Within r2SCAN+rVV10, a surface In atom (bonded to 3 O, and to N of the adsorbate; 0.7 Å below the adsorbate-free surface's top heavy atom) beside intact adsorbed SiH3(NiPr2) on bare non-crystalline InGaZnO4 (coverage 0.86 per nm²) (remark: one small patch, and a learned potential made the glass; partly dissociated, with a bond stretched by over 18%; at best metastable, as a reacted form is lower; a bond of the surface opens) is found to have a distance from In to its nearest bonded O neighbour of 1.97 angstrom, a d_max(In–O) of 2.14 angstrom and a distance from surface In to the bonded N atom of the adsorbate of 2.21 angstrom.